{"compound": "Pd2InAl2", "space_group": "C2/m", "method": "optPBE-vdW", "density of states within about 0.4 eV of the Fermi level [states/eV per atom]": 0.292}
{"compound": "RhCu5", "space_group": "P4/mmm", "method": "GGA-PBEsol", "formation energy [eV per atom]": 0.05}